formula  space group  system  functional  remark  result
RbZn2(BO3)Cl2  R32, No. 155  -  r2SCAN with HSE06 band edges  only lower bounds  n-type doping limit (E_CBM − E_F) 0.90 eV
potassium amidosulfonate  Pbcm, No. 57  (100) surface plane, top layer K, then N, from the bulk band edges  HSE06  -  ionization energy 6.96 eV
Ag2CdSiTeSe3  Cm, No. 8  Ag-site Sr  r2SCAN+rVV10 with HSE06 band edges  -  charge-state transition level (+/0) referenced to the VBM 1.19 eV; charge-state transition level (+/0) under the CBM 0.02 eV
cubic diamond (carbon)  -  Ge-O pair (Ge_{C}–O_{C})  r2SCAN  -  charge-state transition level (2+/+) referenced to the VBM -0.21 eV; charge-state transition level (+/0) referenced to the VBM 1.69 eV; charge-state transition level (0/−) referenced to the VBM 2.96 eV; charge-state transition level (−/2−) referenced to the VBM 4.00 eV
patronite vanadium tetrasulfide  -  -  r2SCAN+rVV10  -  magnetization M 0.00 μB/atom
AuPS4  P-1, No. 2  -  r2SCAN+rVV10 with HSE06 band edges  -  p-type Fermi-level pinning energy relative to the valence band maximum 0.03 eV
copper indium oxide (Cu2InO4)  I41/a, No. 88  (101) surface plane, top layer O, then InO and, on the other side, top layer O, then O and 3 Cu  r2SCAN  -  mean E_surf 1.38 J/m2; mean direction-averaged surface stress (tensile positive) 1.4 N/m
C12H8Ca2O6  P21/c, No. 14  (010) surface plane, top layer H, then HO2  r2SCAN+rVV10  -  surface energy σ 0.36 J/m2
zinc blende beryllium sulphide  -  Be-site Mg, defect formation energy minimized over growth conditions  r2SCAN with HSE06 band edges  -  formation energy with the Fermi level at midgap 0.98 eV
lanthanum gallium oxide (La3GaO6)  Cmc21, No. 36  Ga-site Mg, defect formation energy minimized over growth conditions  r2SCAN with HSE06 band edges  -  defect formation energy ΔH_D,q (q = +1, E_F = E_V) 2.11 eV; defect formation energy ΔH_D,q (q = 0, E_F = E_V) 1.59 eV; defect formation energy ΔH_D,q (q = -1, E_F = E_V) 2.59 eV
SiGe  F-43m  Fe migration by the interstitial mechanism, ordered zinc-blende, charge +1, unpaired electrons: 3  r2SCAN  The search reached its limit of time before it had tried every likely hop, so a lower path is likelier than usual  migration energy (E_m) for three-dimensional transport 0.61 eV
silver nickel fluoride (AgNiF3)  Cmcm, No. 63  (001) surface plane, top layer half a plane of AgF, then F  r2SCAN+U  -  Ag surface-atom displacement along the outward normal, referenced to the slab center -0.26 Å; F surface-atom displacement along the outward normal, referenced to the slab center -0.04 Å
InSiS3  P-31m, No. 162  neutral Si vacancy, Si-rich limit  r2SCAN+rVV10  -  defect formation enthalpy ΔH_f 3.05 eV
2H-AgGaO2  P63/mmc  (10-11) surface, ending in half a plane of Ga over O, from the bulk band edges  HSE06  -  ionization energy 5.66 eV
Y4Ag3Au intermetallic  P4/mmm, No. 123  (104) surface plane, top layer Y4Ag3Au, then Y4Ag3Au  r2SCAN  -  surface energy σ 1.08 J/m2
yttrium indium sulfide (YIn3S6)  P21/m, No. 11  S vacancy, Wyckoff 2e, x = 0.1, y = 0.25, z = 0.45  DD-RSH-CAM  further charges may be stable  charge-state transition level (2+/0) referenced to the VBM 1.43 eV; charge-state transition level (2+/0) under the CBM 0.73 eV
Ru2PdGa3 intermetallic  Cmmm, No. 65  (010) surface plane, top layer Ga, then Ru  r2SCAN  -  directionally averaged tensile surface stress 3.8 N/m
Ba2TiO4  P21/c  (001) surface, ending in Ba over O  r2SCAN  -  surface energy σ 0.65 J/m2
yttrium chromite  Pnma, No. 62  (100) surface plane, top layer 2 O, then Y, from the bulk band edges  r2SCAN+U  -  ionization energy 5.58 eV
molybdenum ditelluride  P-6m2, No. 187  Te vacancy, Wyck. 2h, x/a = 1/3, y/b = 2/3, z/c = 0.06, growth limit with the lowest defect E_f  r2SCAN+rVV10 with HSE06 band edges  -  defect formation energy ΔH_D,q (q = 0, E_F = E_V) 2.48 eV; defect formation energy ΔH_D,q (q = -1, E_F = E_V) 3.32 eV; defect formation energy ΔH_D,q (q = -2, E_F = E_V) 4.39 eV
magnesium zinc oxide (Mg4ZnO5)  C2/m, No. 12  Zn-site Li  r2SCAN with HSE06 band edges  further charges may be stable  zero-phonon energy for electron capture at a centre of charge 0 4.62 eV; lattice relaxation energy for electron capture by the 0 charge state 1.14 eV; average phonon energy for electron capture in charge state 0 69 meV; lower-bound Huang-Rhys factor for capture of an electron by the defect with charge 0 16.6; classical nonradiative multiphonon (NMP) barrier for electron capture in charge state 0 2.66 eV; free-to-bound emission peak (radiative electron capture, initial q = 0) 3.48 eV
zinc antimonite  P42/mbc, No. 135  self-trapped electron polaron  r2SCAN  no self-trapped carrier was found  energy gain upon self-trapping 0.00 eV
c-silicon  -  Zn-Fe pair (Zn_{Si}–Fe_{i})  HSE06  shallow levels aren't counted  highest stable q 0 e; lowest stable net charge -1 e
zirconium tantalum carbide (Zr3TaC4)  Pm-3m, No. 221  (110) surface plane, top layer half a plane of Zr2C2, then ZrTaC2  r2SCAN  -  directionally averaged tensile surface stress 0.9 N/m